gas-phase conversion of CuI to Cu(NH2NH) via protonolysis by N2H4 with release of HI by collision-limit rate theory on ωB97M-V//ωB97X-D3(BJ) (remark: this method missed its lab check on rates; no saddle was found, and the real rate may be far lower; the pair may be trapped as a complex) → upper bound on log10(reaction probability per collision) at 100 °C (high-pressure limit) -26.4, upper bound on log10(reaction probability per collision) at 200 °C (high-pressure limit) -20.7, upper bound on log10(reaction probability per collision) at 300 °C (high-pressure limit) -17.1, upper bound on log10(reaction probability per collision) at 400 °C (high-pressure limit) -14.5
gas-phase conversion of ScBr3 to ScBr2Cl via protonolysis by HCl with release of HBr by collision-limit rate theory on ωB97M-V//ωB97X-D3(BJ) (remark: this method missed its lab check on rates; no saddle was found, and the real rate may be far lower) → upper bound on log10(reaction probability per collision) at 100 °C (high-pressure limit) -0.1, upper bound on log10(reaction probability per collision) at 200 °C (high-pressure limit) -0.1, upper bound on log10(reaction probability per collision) at 300 °C (high-pressure limit) -0.1, upper bound on log10(reaction probability per collision) at 400 °C (high-pressure limit) -0.1
gas-phase ligand-exchange reaction MoBr4 + Al(CH3)2Cl → MoBr3Cl + Al(CH3)2Br by collision-limit rate theory on ωB97M-V//ωB97X-D3(BJ) (remark: not checked against measurements; no saddle was found, and the real rate may be far lower) → upper bound on log10(reaction probability per collision) at 100 °C (high-pressure limit) -0.5, upper bound on log10(reaction probability per collision) at 200 °C (high-pressure limit) -0.3, upper bound on log10(reaction probability per collision) at 300 °C (high-pressure limit) -0.3, upper bound on log10(reaction probability per collision) at 400 °C (high-pressure limit) -0.2
gas-phase ligand-exchange reaction WO2Cl2 + BH3 → WH(O)2Cl + BH2Cl by collision-limit rate theory on ωB97M-V//ωB97X-D3(BJ) (remark: not checked against measurements; no saddle was found, and the real rate may be far lower) → upper bound on log10(reaction probability per collision) at 100 °C (high-pressure limit) -2.3, upper bound on log10(reaction probability per collision) at 200 °C (high-pressure limit) -1.6, upper bound on log10(reaction probability per collision) at 300 °C (high-pressure limit) -1.2, upper bound on log10(reaction probability per collision) at 400 °C (high-pressure limit) -0.9